First-principles data

| formula | space group | case | method | near-Fermi-level density of states (DOS, window half-width ≈ 0.2 eV) [states/eV per atom] | spin polarization near E_F [%] | maximum site-projected spin moment [Bohr magnetons] | experiment |
|---|---|---|---|---|---|---|---|
| Mn₃B₄ | Immm, No. 71 | biaxially strained by -0.8% in the (100) plane | r²SCAN-L | 0.478 | 12.21 | 2.030 | unstrained Mn3B4 (Immm): ordered moment = 0.44 μB (powder, for Mn, Mn at 4(g) site, neutron diffraction) |